[r2SCAN+rVV10] Cs4BiSbCl12 in P4/mmm: net magnetic moment μ = 0.00 Bohr magnetons per atom